At the MVS level, rhombohedral AuSn$_2$Bi(11$\bar{2}$0) (#160) (film 4.3 angstroms in thickness) shows a computed band gap E$_g$ of 0.00 eV.
According to DFT-PBEsol, Sm2S3 (Pnma) has a volume of 21.7 Å^3/atom.
According to EV93, Ga2MnWO8 (Cmmm) has an electron effective mass m* of 0.51 m0.
According to HISS, a sheet of V2Se3 (remark: doubtful: the k-points may have missed a band edge, or a crossing of bands) has a computed gap between the highest occupied and lowest unoccupied levels of 0.024 eV.